DFT results

r²SCAN+rVV10 predicts that AuFeF6 (space group R32, rhombohedral) has a modulus of rigidity (G) of 21 GPa and a modulus of elasticity of 56 GPa. r2SCAN gives Cu2SrO3 (space group I41/amd, tetragonal) a modulus of rigidity (G) of 27 GPa and a modulus of elasticity of 74 GPa. r2SCAN predicts that YGd4CaKO5Cl6 (space group P3, trigonal) has a modulus of rigidity (G) of 16 GPa and a modulus of elasticity of 41 GPa. r2SCAN gives Fe4NbHf (space group F-43m, cubic) a modulus of rigidity (G) of 95 GPa and a modulus of elasticity of 239 GPa. r²SCAN+U predicts that Mn3Cd2O8 (space group C2/m, monoclinic) has a modulus of rigidity (G) of 57 GPa and a modulus of elasticity of 153 GPa. r2SCAN predicts that RhCoSr (space group P4/nmm, tetragonal) has a modulus of rigidity (G) of 25 GPa and a modulus of elasticity of 65 GPa. r2SCAN predicts that calcium scandate (space group C2/m, monoclinic) has a modulus of rigidity (G) of 74 GPa and a modulus of elasticity of 188 GPa. r2SCAN predicts that Ag2SeO2 (space group R-3m) has a modulus of rigidity (G) of 8 GPa and a modulus of elasticity of 21 GPa. r2SCAN predicts that Fe16Sc6Si7 (space group I4/mmm, tetragonal) has a modulus of rigidity (G) of 58 GPa and a modulus of elasticity of 150 GPa. r²SCAN+U gives CoLi2O2 (space group Ibca, orthorhombic) a modulus of rigidity (G) of 49 GPa and a modulus of elasticity of 124 GPa. r2SCAN gives Zn5Fe7Ti6 (space group R-3m, rhombohedral) a modulus of rigidity (G) of 82 GPa and a modulus of elasticity of 203 GPa. r2SCAN predicts that ZnGe2MoO8 (space group P2, monoclinic) has a modulus of rigidity (G) of 75 GPa and a modulus of elasticity of 198 GPa. r²SCAN+rVV10 predicts that MnCoTe2 (space group P-4m2, tetragonal) has a modulus of rigidity (G) of 16 GPa and a modulus of elasticity of 38 GPa. r2SCAN predicts that Mn3B (space group P42/n) has a modulus of rigidity (G) of 127 GPa and a modulus of elasticity of 298 GPa. r2SCAN gives CaCu5-type Fe5Y a modulus of rigidity (G) of 60 GPa and a modulus of elasticity of 155 GPa. r²SCAN+U predicts that Fe3Cs5O6 (space group P212121, orthorhombic) has a modulus of rigidity (G) of 9 GPa and a modulus of elasticity of 24 GPa.